Formula, Symmetry, Theory, Remark, Total magnetic moment per atom [Bohr magnetons per atom]
Hf12Li3MgN16, Amm2, r²SCAN, -, 0.00
Ge7Si, P-43m, r2SCANh, -, 0.00
ZrCo3Ge2, C2/m, r²SCAN, -, 0.00
Be2Mg3N2O2, R-3m, HSE06, -, 0.00
clinometaborite (BHO2), -, r²SCAN, -, 0.00
Ca2Ge2Li2Se3Sr2Te4, P1, r2SCAN+rVV10, -, 0.00
Ba3O6RuTi, R-3c, PBEsol, -, 0.00
Ca6BiO6, I4/mmm, rev-vdW-DF2, -, 0.00
Cl2P4SeSi, P-1, r2SCAN+rVV10, -, 0.00
AgCu2NaO4, C2/m, HSE06, -, 0.00
InRu4Sc3, Im-3m, r²SCAN, the magnetic order is undecided, 0.10
Fe3Mn15Si7V3, R3, r²SCAN, -, 0.14
Cd2Cl3I3K2Te4W2, R3, r2SCAN+rVV10, -, 0.00
Ru2W, Pnma, r²SCAN, -, 0.00
Ag2Rb, P6/mmm, r2SCAN+rVV10, -, 0.00
MnS2Zn, Pmc2_1, HSE06, -, 0.00